First-principles data

[PBE0-D3(BJ)] gas-phase reaction NbF5 → NbF4 + F: r(Nb-F), leaving ligand, reactant geometry = 1.863 Å, cumulative Wiberg-Mayer bond order of the leaving ligand to the remaining fragment = 0.81, relaxed stretching force constant of the bond being broken = 434 N/m, q_Bader(LG), reactant (LG = leaving group) = -0.64 e, D_e to unrelaxed fragments = 594 kJ mol⁻¹
[PBE0-D3(BJ)] the gas-phase reaction Nb(NtBu)F3 → Nb(NtBu)F2 + F: r(Nb-F), leaving ligand, reactant geometry = 1.874 Å, cumulative Wiberg-Mayer bond order of the leaving ligand to the remaining fragment = 0.76, relaxed stretching force constant of the bond being broken = 411 N/m, q_Bader(LG), reactant (LG = leaving group) = -0.68 e, D_e to unrelaxed fragments = 616 kJ mol⁻¹
[PBE0-D3(BJ)] gas-phase reaction NbF3 → NbF2 + F (remark: a ground state's spin is unsure): r(Nb-F), leaving ligand, reactant geometry = 1.878 Å, cumulative Wiberg-Mayer bond order of the leaving ligand to the remaining fragment = 0.82, relaxed stretching force constant of the bond being broken = 287 N/m, q_Bader(LG), reactant (LG = leaving group) = -0.69 e, D_e to unrelaxed fragments = 568 kJ mol⁻¹